{"formula": "Pt8In2P", "sg": "Cmmm", "case": "Ag substituting for In, 1 in 6", "xc": "HSE", "remark": "doubtful: it includes the strain energy of another functional's geometry", "energy of substitution [eV]": 2.46}
{"formula": "YRu2CP", "sg": "C2/c", "case": "La substituting for Y, 1 in 6", "xc": "HSE", "energy of substitution [eV]": 0.49}
{"formula": "rocksalt GaTe", "sg": "Fm-3m, cubic", "case": "substitutional N impurity at the Te site (N_Te), 1 out of 16", "xc": "r²SCAN", "energy of substitution [eV]": 1.62}
{"formula": "AlB2-type VB2", "sg": "P6/mmm, hexagonal", "case": "substitutional Ta impurity at the vanadium site (Ta_V), 1 out of 8", "xc": "PET-OMAD-S (machine-learned potential)", "energy of substitution [eV]": 0.49}
{"formula": "Ga3N2P", "sg": "P3m1, trigonal", "case": "substitutional In impurity at the Ga site (In_Ga) (next to 1 N), 1 out of 12", "xc": "r²SCAN", "energy of substitution [eV]": 1.79}
{"formula": "intermetallic CoAg", "sg": "R-3m, rhombohedral", "case": "substitutional Zn impurity at the Co site (Zn_Co), 1 out of 16", "xc": "MACE-MPA-0 (machine-learned potential)", "energy of substitution [eV]": -1.08}
{"formula": "intermetallic PtAg2Cu3", "sg": "Pmmm, orthorhombic", "case": "substitutional Cd impurity at the Ag site (Cd_Ag), 1 out of 12", "xc": "PET-MAD-S 1.6 (machine-learned potential)", "energy of substitution [eV]": -0.51}
{"formula": "potassium lithium arsenide KLi2As", "sg": "Pmmn, orthorhombic", "case": "substitutional Zn impurity at the Li site (Zn_Li), 1 out of 32", "xc": "HSE", "remark": "doubtful: it includes the strain energy of another functional's geometry", "energy of substitution [eV]": 1.45}
{"formula": "intermetallic La3Co2Sn7", "sg": "P2/m, monoclinic", "case": "substitutional Zn impurity at the Co site (Zn_Co), 1 out of 4", "xc": "GGA-PBEsol", "energy of substitution [eV]": 0.42}
{"formula": "Na2B2Se7", "sg": "P-1, triclinic", "case": "substitutional Sr impurity at the Na site (Sr_Na), 1 out of 8", "xc": "r²SCAN", "energy of substitution [eV]": -1.28}
{"formula": "Cu2HgGeS3Se", "sg": "Cm, monoclinic", "case": "substitutional As impurity at the Se site (As_Se), 1 out of 4", "xc": "GGA-PBEsol", "energy of substitution [eV]": 0.89}
{"formula": "Hf3C2Si", "sg": "P63/mmc", "case": "Nb substituting for Hf (3-fold site), 1 in 18", "xc": "r²SCAN", "energy of substitution [eV]": 0.64}